DFT results

| formula | symmetry | functional | result |
|---|---|---|---|
| GeInP | P3m1 | r2SCAN meta-GGA | density 4.88 g/cm³; energy above competing phases 32 meV/atom; cohesive energy 3.44 eV/atom |
| AlCs3P2 | Ibam | r2SCAN+rVV10 | density 3.89 g/cm³; cohesive energy 2.81 eV/atom |
| Ga4O9Sb2 | P-3c1 | r2SCAN meta-GGA | density 5.40 g/cm³; cohesive energy 4.62 eV/atom |
| BaO5Te2 | P2_12_12_1 | r2SCAN meta-GGA | density 5.44 g/cm³; cohesive energy 4.28 eV/atom |
| Ge2PdSr | Cmcm | r2SCAN meta-GGA | density 6.48 g/cm³; energy above competing phases 18 meV/atom; cohesive energy 4.08 eV/atom; states at Fermi level 0.45 per eV per atom |
| Ge4InLu3O14 | R-3m | r2SCAN meta-GGA | density 8.14 g/cm³; energy above competing phases 5 meV/atom; cohesive energy 5.79 eV/atom |
| BH4K3 | P3m1 | r2SCAN+rVV10 | density 0.99 g/cm³; energy above competing phases 37 meV/atom; cohesive energy 2.61 eV/atom; states at Fermi level 0.22 per eV per atom |
| KSrPd2H4 | P4/mmm | r2SCAN meta-GGA | density 5.08 g/cm³; cohesive energy 2.97 eV/atom; states at Fermi level 0.153 per eV per atom |
| B10Mg3Ti2 | P6/mmm | r2SCAN meta-GGA | density 3.36 g/cm³; energy above competing phases 4 meV/atom; cohesive energy 5.65 eV/atom; states at Fermi level 0.14 per eV per atom |
| Na2Sm2Hg2Tl3 | P-3m1 | r2SCAN meta-GGA | density 9.44 g/cm³; energy above competing phases 66 meV/atom; states at Fermi level 0.54 per eV per atom |
| B2Ca3Ni7 | R-3m | r2SCAN meta-GGA | density 5.79 g/cm³; cohesive energy 4.58 eV/atom; states at Fermi level 0.21 per eV per atom |
| NO4PW | Cmc2_1 | r2SCAN meta-GGA | density 4.84 g/cm³; cohesive energy 5.87 eV/atom |